First-principles data

Calculations on tetragonal PtRhIn2 intermetallic (P4/mmm) with vdW-DF3-opt1 yield a calculated E_gap of 0.0 eV.

Calculations on monoclinic Ga2Ge2O7 (C2/m) with DFT-LDA yield a calculated E_gap of 2.5 eV.

Calculations on orthorhombic Cd2SSeTe2Zn2 (Fmm2) with r2SCAN+D3(BJ) yield a calculated E_gap of 1.0 eV.

Calculations on monoclinic Pb3CdSe4 (lead cadmium selenide) (C2/m) ((010) in-plane biaxial strain of -0.75%) with HSE12 (remark: doubtful: the k-points may have missed a band edge, or a crossing of bands) yield a calculated E_gap of 1.4 eV.

With GW (G0W0 from r2SCAN), we obtain for Ga2AlP2N (I-4m2) a calculated E_gap of 1.7 eV.

Calculations on tetragonal MgHf2Zn intermetallic (P4mm) with r2SCAN meta-GGA yield a calculated E_gap of 0.0 eV.

With BLYP, we obtain for hexagonal ZrMo2N3 (zirconium molybdenum nitride) (P-6m2) a calculated E_gap of 0.0 eV.

Calculations on zinc-blende SeZn (F-43m) (uniaxially strained by +1% along [110]) with HSE06 hybrid DFT yield a calculated E_gap of 2.4 eV. Experimentally, SeZn (F-43m) has a band gap of 2.7 eV (p-type).

With DD-RSH-CAM, we obtain for orthorhombic BeS2Se2Zn3 (Amm2) a calculated E_gap of 3.7 eV.

Calculations on rhombohedral Na2SrSnI6 (sodium strontium tin iodide) (R3) with PBEsol+D3 yield a calculated E_gap of 2.9 eV.

Calculations on rhombohedral MgZnSe2 (magnesium zinc selenide) (R-3m) ((10-10) in-plane biaxial strain of -2.4%) with HSE06 hybrid DFT yield a calculated E_gap of 1.1 eV.

Calculations on orthorhombic TaMoN2 (tantalum molybdenum nitride) (Cmc21) (at the lattice parameters of TaNbN2) with DFT-LDA yield a calculated E_gap of 0.0 eV.